{"formula": "Fe2Ni", "sg": "#63", "case": "(151) surface plane", "xc": "r²SCAN", "WF [eV]": 4.47}
{"formula": "Zr6Sb2N", "sg": "C2/m", "case": "(11-1) surface", "xc": "r²SCAN", "WF [eV]": 3.18}
{"formula": "Ni3RhSi8", "sg": "#221", "case": "(111) surface plane, spin-unpolarized", "xc": "RPBE", "WF [eV]": 4.63}
{"formula": "CoSc3", "sg": "#63", "case": "(001) surface plane, spin-unpolarized", "xc": "r²SCAN", "WF [eV]": 3.01}
{"formula": "CdNi2Sr", "sg": "#51", "case": "(001) surface plane, spin-unpolarized", "xc": "GGA-PBEsol", "WF [eV]": 3.23}
{"formula": "CuPdY", "sg": "#51", "case": "(110) surface plane", "xc": "r²SCAN", "WF [eV]": 3.45}
{"formula": "CsCl-type TcV", "case": "(221) surface plane", "xc": "r²SCAN", "WF [eV]": 4.14}
{"formula": "B2 ScIr", "sg": "Pm-3m", "case": "(100) surface", "xc": "GGA-PBEsol", "WF [eV]": 3.90}
{"formula": "CdGeRh2", "sg": "#123", "case": "(101) surface plane", "xc": "r²SCAN", "WF [eV]": 4.52}
{"formula": "TiIrSi", "sg": "Pnma", "case": "(111) surface", "xc": "r²SCAN", "WF [eV]": 4.39}
{"formula": "ReSiTa", "sg": "#62", "case": "(112) surface plane", "xc": "r²SCAN+rVV10", "WF [eV]": 4.62}
{"formula": "CuPSe", "sg": "#62", "case": "(010) surface plane", "xc": "r²SCAN", "WF [eV]": 5.27}
{"formula": "BSi3Ti5", "sg": "#193", "case": "(11-20) surface plane", "xc": "r²SCAN", "WF [eV]": 4.46}
{"formula": "Pd5Te", "sg": "#12", "case": "(023) surface plane", "xc": "r²SCAN", "WF [eV]": 4.91}
{"formula": "LiMo2O4", "sg": "#74", "case": "(010) surface plane", "xc": "r²SCAN+U+rVV10", "WF [eV]": 3.95}
{"formula": "Au5Cu9", "sg": "#12", "case": "(100) surface plane", "xc": "r²SCAN", "WF [eV]": 4.71}
{"formula": "NiAs-type PtBi", "sg": "P63/mmc", "case": "(11-20) surface", "xc": "r²SCAN", "WF [eV]": 4.37}
{"formula": "Ge2La2Pd5", "sg": "#123", "case": "(113) surface plane", "xc": "r²SCAN", "WF [eV]": 3.78}
{"formula": "SmZrPt6", "sg": "Fm-3m", "case": "(100) surface", "xc": "r²SCAN", "WF [eV]": 4.65}
{"formula": "Y5Si4", "sg": "Cmce", "case": "(401) surface", "xc": "r²SCAN", "WF [eV]": 3.57}
{"formula": "C7V8", "sg": "#212", "case": "(100) surface plane", "xc": "GGA-PBEsol", "WF [eV]": 4.22}
{"formula": "RuTa5", "sg": "#12", "case": "(11-2) surface plane", "xc": "r²SCAN", "WF [eV]": 4.65}
{"formula": "CSnTa3", "sg": "#63", "case": "(011) surface plane", "xc": "r²SCAN", "WF [eV]": 3.97}
{"formula": "Pr2Rh3Ge", "sg": "R-3m", "case": "(10-11) surface", "xc": "r²SCAN", "WF [eV]": 2.98}
{"formula": "Ga4LiNi3", "sg": "#166", "case": "(01-18) surface plane, spin-unpolarized", "xc": "r²SCAN", "WF [eV]": 4.05}
{"formula": "N2SiY3", "sg": "#194", "case": "(10-10) surface plane", "xc": "r²SCAN+rVV10", "WF [eV]": 2.63}
{"formula": "Ni2Sc3", "sg": "#127", "case": "(310) surface plane, spin-unpolarized", "xc": "r²SCAN", "WF [eV]": 3.37}
{"formula": "AgMg4Sr", "sg": "#63", "case": "(010) surface plane", "xc": "r²SCAN", "WF [eV]": 3.45}
{"formula": "CaCuIn2", "sg": "#63", "case": "(010) surface plane", "xc": "r²SCAN", "WF [eV]": 2.96}
{"formula": "HfPt8", "sg": "I4/mmm", "case": "(301) surface", "xc": "r²SCAN", "WF [eV]": 5.29}
{"formula": "B2CoFe2", "sg": "#65", "case": "(041) surface plane", "xc": "r²SCAN", "WF [eV]": 4.75}
{"formula": "Ca2Pd6Sb", "sg": "#12", "case": "(111) surface plane", "xc": "r²SCAN", "WF [eV]": 3.47}